Crystal	Theory	Interfacial work of separation [J/m2]	Minimum interfacial distance [Å]	Contact potential difference Φ(film) − Φ(substrate) [eV]
Au (111) on top of NiSi (111)	r2SCAN+rVV10	2.57	2.46	0.862